Formula, Space group, System, Functional, Remark, Result, observed
YSc4N5(100) surface, C2/m, film thickness 9.4 Å, DFT-PBE, -, ionization energy 3.77 eV, -
Zn2CdHg3Te6, Cm, -, DFT-r2SCAN, -, orientationally averaged effective hole mass (harmonic average) 0.113 mₑ; mixing energy relative to ZnHgTe2 and CdHgTe2 in the Cm structure 7.725 meV per atom, -
HfPtS2Se2, Pm, "two-dimensional crystal, 2-layer slab", optB88-vdW, doubtful: the gap is so narrow that the bands may be inverted, electron band mass 0.48 mₑ, -
AuHgTeI, Pmma, -, DFT-PBEsol, -, ρ 8.385 g/cm^3; average nearest-neighbor distance 2.775 angstrom; lattice constant a 9.688 angstrom; unit-cell edge length b 4.774 angstrom; unit cell dimension c 11.17 angstrom; average distance from Au to its 5 nearest neighbors 2.944 angstrom, -
2H-Si, -, "neutral Li interstitial (Li_i), relative to the pure elements, supercell of 48 atoms", PET-OMat-S (machine-learned potential), -, defect formation energy 0.02 eV, -
Li2TaNbO6, Amm2, -, DFT-PBEsol, -, polycrystalline transverse sound velocity 1.830 km s⁻¹; elastic Debye temperature θ_D 256.6 K, -
InGa2SbAs2, P3m1, "Cd-on-Ga substitution (CdGa) (next to 1 As and 3 Sb), Cd doping level: 25%", DFT (LDA), -, DOS near E_F (about ±0.4 eV) 0.161 states/eV per atom, -
RuP, Pnma, -, DFT-r2SCAN, doubtful: it includes the strain energy of another functional's geometry, E_f -0.61 eV per atom, -
InAlO3, Cm, -, DFT-PBE, -, mean atomic volume 11.7 A^3/atom, -
ordered Ga0.4Al0.6(010) surface, Immm, film thickness 6.2 Å, DFT-PBEsol, -, average nearest-neighbor distance 2.797 angstrom; slab thickness between the outermost nuclei 4.336 angstrom; closest atom–atom distance 2.756 angstrom, -
WMoS2Se2, Cm, "two-dimensional crystal, 1 monolayer", r²SCAN+D3(BJ), doubtful, ionization energy 5.39 eV, -
GaAl2AsSb2(100) surface, Imm2, film thickness 8.5 Å, DFT-PBEsol, -, electron affinity χ 4.18 eV, -
4H-Ag(0001) surface, P63/mmc, film thickness 16.5 Å, MS2, doubtful: it includes the strain energy of another functional's geometry, surface energy per unit area 1.03 J m-2, Ag (Fm-3m): mean surface energy = 1.14 J/m² (crystal-vapor)
InAl4P3As2, Cm, -, PBE+D3(BJ), doubtful: it includes the strain energy of another functional's geometry, E_f -0.43 eV per atom, -
K2Au3, Immm, -, optB86b-vdW, -, DOS near E_F (about ±0.2 eV) 0.209 states/eV per atom, -
Mg3ZnGe4Te12, Pm, -, DFT-PBEsol, -, E_f -0.20 eV per atom, -